First-principles data

Compound; Space group; System; Theory; Remark; Result
α-cristobalite SiO2(101) with 4.9 single silanols per nm²; -; "Hf atom (in C6H18HfN3; bonded to 3 N, and to 2 O of the surface) of the adsorbed product of the step O-H* + HfCp(NMe2)3 → O-Hf(NMe2)3* + CpH, coverage 0.61 per nm²"; PBEsol ΔSCF on r²SCAN+rVV10 geometries; "not checked against measurements; the product may have lower forms; less sure for a transition metal in a compound"; Hf 4f7/2 binding energy shift with respect to Hf coordinated by 3 N and 5 C in gas-phase CpHf(NMe2)3 0.55 eV
aluminum nitride (AlN); -; point defect V(N), net magnetization 1 μB (q = 0), 0 μB (q = -1); HISS; "the spin is unsure; such values missed their lab check"; 0 K emission peak width (FWHM) for capture of a VBM hole by the -1 charge state 0.57 eV
monoclinic HfO2(-111) hydroxylated to 2.3 bridged and 2.3 terminal OH groups/nm²; -; N atom (bonded to 2 H and C, and to Hf of the surface) of intact adsorbed (3-aminopropyl)triethoxysilane, surface coverage 0.76 nm⁻²; r²SCAN+rVV10; "partly dissociated, with a bond stretched by over 18%; a bond of the surface opens"; "bonded N–H distance 1.02 Å; bonded N–C distance 1.48 Å; N–Hf(surf) bond length 2.35 Å; height relative to the topmost heavy atom of the surface before adsorption 0.7 Å"
4H-SiC:As (P63mc, 1.56% of Si sites, [As] = 7.6×10²⁰ cm⁻³); -; periodically repeated neutral dopants, k site coordinated by 4 C, r2SCAN lattice constants of the pristine host, site symmetry 3m, no SOC; HSE06 on r²SCAN geometries; "not checked against measurements; another form is close in energy, and other methods may prefer it"; no. of mobile electrons per dopant atom 1
germanium (Ge); -; point defect Te(Ge); HSE06; "a further charge may be stable; this method missed its lab check"; "most positive thermodynamically stable charge state 2 e; lowest stable charge state 0.00 e"
an O vacancy with added 2 F near the interface of amorphous HfO2 on amorphous In2O3; -; 5.4 Å into the amorphous HfO2 from interface 1; HSE06; "one site in one model; a nearby site is lower; a lower state of another sort isn't counted; a lower structure may be missing; not checked against measurements"; "interstitial-F binding energy (positive if bound) relative to 2 separate F_i 5.1 Å into amorphous HfO2, Fermi energy at the a-In2O3 VBM 4.00 eV; dissociation energy into 2 separate interstitial F atoms 5.1 Å into amorphous HfO2 (positive if bound), Fermi level at midgap in amorphous In2O3 4.00 eV; E_bind (>0 if bound) with respect to 2 separate F_i at 5.1 Å inside a-HfO2, EF at the a-In2O3 conduction-band minimum 4.00 eV"
θ-CuAl2; I4/mcm; P on Al's site; r2SCAN; not checked against measurements; "V_rel -1.3 Å³; dE_f/dε for biaxial strain in the (001) plane, tension positive 68 meV/%; slope of defect formation energy vs. axial tensile strain, uniaxial stress in the [100] direction 22 meV/%"
reaction Ni(Me-amd)2* → Ni(Me-amd)* + Me-amd* on Al/Ni-terminated NiAl(110); -; Me-amd: N,N'-dimethylacetamidinate; RPBE//rev-vdW-DF2; the saddle has no imaginary mode on a rigid slab; "activation barrier relative to the adsorbed reactant 0.38 eV; apparent activation energy relative to the gas-phase reactant -0.60 eV"
reaction Ti(N(CH3)2)3(Cp)* → Ti(N(CH3)2)2(Cp)* + N(CH3)2* on Al-terminated Al3Ti(110); -; -; rev-vdW-DF2; -; "stretched Ti-N bond length in the TS geometry (bond breaking) 3.01 Å; imaginary frequency of the transition state (magnitude, rigid slab) 46 cm-1; net charge on the adsorbate at the saddle point (Bader partitioning) -1.28 e; change in forward activation energy on including zero-point energy -0.02 eV"
reaction H3PO4 + SiBr(SiH3)3 → HBr + Si(SiH3)3(OP(O)(OH)2) in water; -; 1 M undissociated species in pure water, implicit solvent only; LC-ωPBE-D3(BJ)/SMD//B3LYP-D4; checked against only a few measurements; ΔG of reaction (25 °C) 25.0 kJ mol⁻¹
β-ZrF4(100) plus one ZrF4 formula unit; -; reaction ZrCl2* + F* + SiCl4(g) → ZrCl3* + SiFCl3(g) at the added Zr atom (originally bonded to 6 F), simulation cell with a 1.54 nm² cross-section parallel to the surface; r²SCAN+rVV10; not checked against measurements; reaction energy of ligand uptake -0.25 eV
reaction WI6(g) + e⁻ → WI5(g) + I⁻(g); -; -; B2GP-PLYP-D3(BJ)//ωB97X-D3(BJ); "not checked against measurements; the neutral has a lower form"; thermodynamic threshold (T = 0 K) -1.74 eV
reaction Me-amd* → CH3NC(CH3)NCH2* + H* on Al/Sc-terminated Al3Sc(111); -; Me-amd: N,N'-dimethylacetamidinate; r²SCAN+rVV10//rev-vdW-DF2; not checked against measurements; energy change of the surface reaction, each species adsorbed on its own -0.15 eV
the reaction SiH2I2* → SiH2I* + I* on Si-terminated CoSi2(111); -; -; harmonic transition-state theory on RPBE//rev-vdW-DF2; -; "log10(k_rev/s⁻¹) at 300 °C, per site at unit coverages -1.3; log10 of the reaction probability per incident gas molecule at 300 °C -11.6"
one vanadium adatom on unsupported graphene with a 555–777 reconstructed divacancy; -; -; rev-vdW-DF2 on r²SCAN+rVV10 geometries; "not checked against measurements; assumes that the spin changes freely"; energy barrier for passing through the monolayer from the landing site 2.65 eV
Ru(dmbd)(CO)3 adsorbed on Ru(10-11); -; dmbd: 2,3-dimethylbutadiene; detailed balance with unit sticking on RPBE//rev-vdW-DF2; "the same calculation in rev-vdW-DF2 missed its lab check on binding energies; some starts fell apart, so it may be short-lived"; "log₁₀ of the desorption rate coefficient in s⁻¹ at 200 °C 4.0; log₁₀ of the desorption rate coefficient in s⁻¹ at 300 °C 6.9; log₁₀ of the desorption rate coefficient in s⁻¹ at 400 °C 8.9"
amorphous InGaZnO_x (In/Ga/Zn molar ratio 3/1/2); -; O atom (bonded to 2 In and 2 Zn at 1.95 to 2.20 Å), quenched sample no. 3, free of defects; HSE06 on r²SCAN geometries; "such values missed their lab check; a learned potential made the glass"; ¹⁷O quadrupolar coupling constant C_Q -1.32 MHz
yttrium-doped wurtzite Al0.67Sc0.33N (8.33% of cation sites); -; zero stress, single Al28Sc16Y4N48 SQS, homogeneous polarization switching via the nonpolar h-BN-like phase; r2SCAN; "the same calculation in r2SCAN+rVV10 missed its lab check; real films switch at far lower fields"; "intrinsic Ec from the steepest slope of the path (forward) 13.6 MV/cm; intrinsic coercive field for backward switching, from the steepest slope of the energy path 13.7 MV/cm"
the gas-phase dissociative electron attachment e⁻ + IF7 → IF6⁻ + F; -; -; r²SCAN-D4//ωB97X-D3(BJ); not checked against measurements; thermodynamic threshold (T = 0 K) -3.55 eV
gaseous AsF2Br; -; name: bromodifluoroarsine; ωB97X-D3(BJ); -; ZPVE 0.151 eV
gas-phase protolysis Rh(cod)Cp + HI → Rh(cod)I + CpH; -; cod: 1,5-cyclooctadiene; transition-state theory with Eckart tunneling on PW6B95-D3(BJ)//ωB97X-D3(BJ); the same calculation in ωB97M-V missed its lab check on rates; "common logarithm of the high-pressure limiting rate coefficient in cm³ molecule⁻¹ s⁻¹ at 100 °C -20.4; common logarithm of the high-pressure limiting rate coefficient in cm³ molecule⁻¹ s⁻¹ at 200 °C -19.1; common logarithm of the high-pressure limiting rate coefficient in cm³ molecule⁻¹ s⁻¹ at 300 °C -18.2; common logarithm of the high-pressure limiting rate coefficient in cm³ molecule⁻¹ s⁻¹ at 400 °C -17.5"
Al2O3(0001) (α phase, clean surface); -; "F atom (bonded to C; one of 4 alike) of intact adsorbed hexafluoroacetylacetone (enol), surface coverage 0.73 nm⁻²"; PBEsol ΔSCF on r²SCAN+rVV10 geometries; "not checked against measurements; at best metastable, as a reacted form is lower; a bond of the surface opens"; F 1s binding energy minus that of F bonded to C in gaseous hexafluoroacetylacetone at 1.34 Å from its non-hydrogen neighbor -0.52 eV
amorphous InGaZnO_x (In/Ga/Zn molar ratio 1/3/2); -; "O atom (bonded to 2 Ga and 1 Zn; 2.50 Å from the defect) at an O vacancy holding two H (charge 0; as two H on metals; the missing O was bonded to 2 In and 1 Ga; nearest metals In at 1.8 Å, Ga at 1.8 Å, In at 2.3 Å, Ga at 3.1 Å and Ga at 3.2 Å)"; r2SCAN; "such values missed their lab check; a learned potential made the glass"; "¹⁷O quadrupolar coupling constant C_Q 5.50 MHz; electric-field-gradient (EFG) asymmetry η 0.67"
gaseous La(NH2); -; name: amidolanthanum; CCSD(T)//ωB97X-D3(BJ); not checked against measurements; "adiabatic ionisation energy 5.46 eV; electron affinity at the fixed neutral geometry 0.44 eV; EA (adiabatic) 0.49 eV; anion VDE 0.56 eV"
P-doped Ge (Fd-3m, 3.4×10²⁰ cm⁻³, 0.781 at.% substitutional P); -; periodic arrangement of neutral dopant atoms, undoped bulk r2SCAN cell dimensions, without spin-orbit coupling, E_CBM evaluated at L; LAK on r²SCAN geometries; the same calculation in HSE06 missed its lab check; "Burstein–Moss shift ΔEBM (undoped host, rigid bands, same electron concentration) 0.260 eV; m*e,opt of the undoped host in the RBA at matched carrier density 0.158 m_0; bare plasma frequency ωp of the pristine host under rigid-band n-type doping to the same carrier density 1.72 eV"
the reaction CH3* → CH2* + H* on Cu(111); -; -; rev-vdW-DF2; -; "stretched C-H bond length in the TS geometry (bond breaking) 2.09 Å; imaginary frequency of the transition state (magnitude, rigid slab) 73 cm-1; net charge on the adsorbate at the saddle point (Bader partitioning) -0.55 e; change in forward activation energy on including zero-point energy -0.16 eV"
gas-phase DEA process e⁻ + Ta(SH) → Ta + SH⁻; -; -; PBE0-D3(BJ)//ωB97X-D3(BJ); "not checked against measurements; a ground state's spin is unsure; an atom's spin-orbit lowering may be too small"; thermodynamic threshold (T = 0 K) 1.23 eV
pristine TiN(100); -; "reaction MoCp2H2 → MoH2(C5H5)* + C5H5* (MoCp2H2 = bis(cyclopentadienyl)dihydridomolybdenum) at a full inhibitor layer of acetylacetone (enol) (bound by Hacac → C5H7O2* + ½ H2; 3.4 per nm²), in-plane cell area 1.78 nm², pressure of the gas 10 Pa"; transition-state theory on rev-vdW-DF2//r²SCAN+rVV10; "not checked against measurements; a structure isn't fully relaxed; from a constrained structure, not a true saddle; with estimated vibrations"; "Ea(from adsorbed state, 250 °C) in the Arrhenius rate law 5.31 eV; log10 of the forward rate constant from the adsorbed state (s⁻¹) at 250 °C -38.8; log10 γ (γ = reaction probability per collision) at 250 °C -52.2"
amorphous ternary oxide containing indium and gallium in a mole ratio of 3 to 1; -; "H atom (neighbours In at 1.81 Å (which has 5 O), In at 2.07 Å (5 O); nearest O at 2.52 and 2.62 Å) at interstitial H (charge -1; as H on metal; nearest metals In at 1.8 Å, In at 2.1 Å, In at 3.1 Å, In at 3.5 Å and In at 3.7 Å)"; r2SCAN; "such values missed their lab check, which had only other elements; a learned potential made the glass; usually not the lowest form at this charge"; "²H quadrupolar coupling constant (C_Q) 0.053 MHz; electric-field-gradient (EFG) asymmetry η 0.20"
(0001)-oriented wurtzite Al0.75Sc0.25N between short-circuited carbon-terminated TaC(111) electrodes; -; monodomain ordered-alloy ferroelectric (zigzag minority-cation chains) 8 cation layers thick, B1 TaC constrained to its in-plane lattice, abrupt interfaces; RPBE on r²SCAN+rVV10 geometries; "the same calculation in r2SCAN+rVV10 missed its lab check; includes any change in the interface's bonding"; switching-induced shift of the electron injection barrier (P away from minus toward the electrode) -0.70 eV
gaseous Rh(C2H4)2Cp; -; at 10 Pa with 100 Pa N2 as the bath gas; unimolecular rate theory on PBE0-D3(BJ); the same calculation in ωB97M-V missed its lab check on main-group rates; "log k upper limit (base 10, k in s⁻¹) for total one-step unimolecular decomposition at 100 °C -5.8; log k upper limit (base 10, k in s⁻¹) for total one-step unimolecular decomposition at 200 °C -0.7; log k upper limit (base 10, k in s⁻¹) for total one-step unimolecular decomposition at 300 °C 2.6; log k upper limit (base 10, k in s⁻¹) for total one-step unimolecular decomposition at 400 °C 4.8; lower-limit temperature for total one-step unimolecular decomposition at 0.01 s⁻¹ 170 °C"
a-Si3N4 slab terminated by NH2 (4.3 nm⁻²) and NH (4.3 nm⁻²); -; "reaction N-H* + HfCp2Cl2 → N-Hf(C5H5)2Cl* + HCl (HfCp2Cl2 = dichlorobis(cyclopentadienyl)hafnium) at a full inhibitor layer of acetylacetone (enol) (bound by Hacac + NH2* → C5H7O2* + NH3; 3.4 per nm²), less one molecule per cell,, cell footprint 1.16 nm²"; HSE06-D3(BJ)//r²SCAN+rVV10; "not checked against measurements; its edge-sharing tetrahedra may be unusually reactive; one patch of a glass that a learned potential made; the slab has a lower form"; energy of the separated products relative to the separated reactants 2.23 eV